rhombohedral Nb₂Mn₃Ni (R3̄m, #166)
functional: DFT (r2SCAN)
Mn quadrupolar coupling constant CQ (absolute value): 8.76 MHz
highest Mn NQR frequency: 2.58 MHz
principal component of the electric field gradient at the nickel site: 1.81 ×10²¹ V/m²
EFG asymmetry parameter η at the Ni site: 0.69
Ni quadrupolar coupling constant CQ (absolute value): 7.10 MHz
highest Ni NQR frequency: 3.82 MHz

trigonal MnGeTeO₆ (P312, #149)
functional: r2SCAN+U
hydrostatic pressure coefficient of the energy gap: -22.3 meV/GPa
computed slope of Eg versus the natural logarithm of volume: 2.85 eV
computed slope of the minimum direct gap vs. ln(V/V0): 2.94 eV
slope of ln(magnetic moment) vs. ln(volume): 0.05
modulus of hydrostatic compression: 128 GPa

rhombohedral Ti₃Nb₃Ir₂ (R32, #155)
functional: DFT (r2SCAN)
D(EF) with spin-orbit interaction: 0.61 per eV per atom
cohesive energy including spin-orbit coupling: 6.31 eV/atom

U4Ni11Ga20 (C2/m)
functional: DFT (r2SCAN)
number of 6d electrons per uranium atom in filled states: 3.1
EF-referenced center of mass of the occupied U 6d partial DOS: -3.34 eV
number of 5f electrons per uranium atom in filled states: 3.0
EF-referenced center of mass of the occupied U 5f partial DOS: -0.67 eV
number of 3d electrons per nickel atom in filled states: 8.8
EF-referenced center of mass of the occupied Ni 3d partial DOS: -2.10 eV